Simulation summary

CaMgSi (space group Pnma, #62), (0 1 0)-oriented surface, 11.0 Å film | DFT-r2SCAN (remark: doubtful: it includes the strain energy of another functional's geometry) | surface formation energy: 1.10 J/m^2